Calculated properties

elementary step Rh(CH2CHCH2)3* → Rh(CH2CHCH2)2* + CH2CHCH2* on Rh(111) in the presence of 1.9 preadsorbed CH2CHCH2 per nm², 1.57 nm² of surface per periodic cell by harmonic transition-state theory on RPBE//rev-vdW-DF2 (remark: the barrier may be far too high, as the path may not begin at the reactant's lowest pose; any barrier to entering the layer is left out; DFT didn't follow the whole path; may be too fast, as any rise to the separated fragments isn't counted) => log10(reaction probability per collision from the gas) at 300 °C, site blocking by the layer ignored -15.3
dissociation of adsorbed CO into C and O adatoms on Mo(110) with 10.7 preadsorbed F atoms per nm², 1.12 nm² of surface per periodic cell by harmonic transition-state theory on optB88-vdW//rev-vdW-DF2 (remark: the same calculation in rev-vdW-DF2 missed its lab check on clean surfaces' barriers; the layer has a lower arrangement that the search missed; any barrier to entering the layer is left out) => log10(reaction probability per collision from the gas) at 300 °C, site blocking by the layer ignored -2.0
reaction Ir(MeCp)(cod)* → Ir(MeCp)* + cod* on Ir(211) precovered with 5.5 H per nm², 1.82 nm² cell, cod: 1,5-cyclooctadiene by harmonic transition-state theory on optB88-vdW//rev-vdW-DF2 (remark: the same calculation in rev-vdW-DF2 missed its lab check on clean surfaces' barriers; the barrier may be far too high, as the path may not begin at the reactant's lowest pose; a lower path may have been missed; any barrier to entering the layer is left out; may be too fast, as any rise to the separated fragments isn't counted) => log10(reaction probability per collision from the gas) at 300 °C, site blocking by the layer ignored 0.0
*H2O → *OH + *H on CH3*-precovered Ru(0001), 6.9 CH3* nm⁻², 1.02 nm² of surface per periodic cell by harmonic transition-state theory on r2SCAN+rVV10//rev-vdW-DF2 (remark: the same calculation in rev-vdW-DF2 missed its lab check on clean surfaces' barriers; any barrier to entering the layer is left out) => log10(reaction probability per collision from the gas) at 300 °C, site blocking by the layer ignored -2.8